First-principles data

| compound | method | work of separation per unit area [J/m²] | minimum distance across the interface d$_{min}$ [Å] | interface dipole barrier [eV] |
|---|---|---|---|---|
| hexagonal GaS(0001) with an orthorhombic SrV$_{2}$O$_{6}$(100) overlayer | r²SCAN+rVV10 | 0.121 | 3.01 | 0.415 |